Calculated properties

Within r2SCAN meta-GGA, Ta2Nb10InSn3 (Pmmm) is found to have an electrons per atom (filled shells, Ta 5d) of 4.0, a band centre from the Fermi level (filled shells, Ta 5d) of -1.86 eV, an electrons per atom (filled shells, Nb 4d) of 4.3, a band centre from the Fermi level (filled shells, Nb 4d) of -1.76 eV, an electrons per atom (filled shells, In 5s) of 1.0 and a band centre from the Fermi level (filled shells, In 5s) of -6.45 eV.
BaAgAu<sub>2</sub>Ga (I-4m2, no. 119) was studied in r2SCAN meta-GGA, where its wavelength (dip in reflectance) equals 460 nm and its reflectance (dip in reflectance) equals 52 %.
Within r2SCAN+rVV10, RuOBrCl (Imm2, no. 44) is found to have a hole density of states mass of 4.6 m_e, an effective density of valence states at 300 K of 2.5e+20 per cm³ and a distance to the next valence band of its spin of 0.00 eV.
TiTaTe<sub>4</sub> (P-3m1, no. 164) was studied in r2SCAN+rVV10, where its interband ε2 (3 eV) equals 8.6 and its interband ε2 (5 eV) equals 7.9.